The (010) face of NiPS (Pca21) (film 11.0 angstroms in thickness) was studied in BEEF-vdW, where its work function Φ equals 5.3 eV.
Within PBEsol, BaSr5Au4Zn4As8 (C2/m) is found to have an average distance between Ba and its 12 nearest neighbours of 3.381 Å and an average distance between Sr and its 12 nearest neighbours of 3.343 Å.
The (001) face of TiV3 (P4/nmm) (film 12.5 angstroms in thickness) was studied in HSE03, where its DOS near EF (about ±0.2 eV) equals 1.322 states/eV per atom.
Within rVV10, a sheet of MgTe (R-3m) (3L) is found to have an E_vac − E_CBM of 3.5 eV.
A neutral P-on-Al antisite in Ti6Al2P (P-62m) (calculated in a cell of 54 atoms) was studied in LDA, where its DOS near EF (about ±0.4 eV) equals 0.954 states/eV per atom.
Sr2Cd11C13N26 (P-1) (closely spaced impurity pair) was studied in optPBE-vdW (remark: doubtful: it includes the strain energy of another functional's geometry), where its E_int of the pair (< 0 for attraction) equals 0.020 eV.
Within LDA, the (11-20) surface of PtAuAg2 (P-6m2) (5.6 Å film) is found to have a work function Φ of 4.7 eV.
Within PET-OMAD-S (machine-learned potential), Pt2AuCu (R-3m) is found to have a lowest zone-center optical phonon frequency (negative if imaginary) of 47.36 1/cm.
Ag4SnBi (F-43m) was studied in HSE06, where its DOS near EF (about ±0.4 eV) equals 0.300 states/eV per atom.
A neutral Mg-on-Rh antisite in CaMg4Rh (Pmma) (24-atom supercell, elemental reference states) was studied in HSE06 (remark: doubtful: it includes the strain energy of another functional's geometry), where its defect formation energy equals 2.5 eV.
Within MACE-MPA-0+D3(BJ) (machine-learned potential), the (100) face of perovskite GdCrO3 (film 11.0 angstroms in thickness) (remark: not the ground state) is found to have a surface formation energy of 1.9 J m-2.
LaGd2Al3F18 (Immm) was studied in SevenNet-0 (machine-learned potential), where its largest normal-mode wavenumber at the simulation cell's Brillouin-zone center equals 655.4 1/cm and its E_mix (ref. LaAlF6 and GdAlF6, both Fm-3m) equals 2.119 meV atom⁻¹.